| Compound | Space group | System | Theory | Remark | Result |
|---|---|---|---|---|---|
| CdHg2Zn2Se5(100) surface | Imm2 | film 8.3 angstroms in thickness | DFT (LDA) | doubtful: it includes the strain energy of another functional's geometry | surface formation energy 0.38 J m-2 |
| Ti2Ir3Rh3 | P-6m2 | substitutional vanadium impurity at the titanium site (site 2 of 2), 1 of 6 replaced | r2SCAN+rVV10 | - | DOS within ~0.4 eV of E_F 0.743 states/eV per atom |